DFT results

Within DFT (PBEsol), monoclinic Pb3SSeTe(110) surface [No. 12] (12.4 Å thin film) is found to have an ionization potential (IP) of 4.66 eV.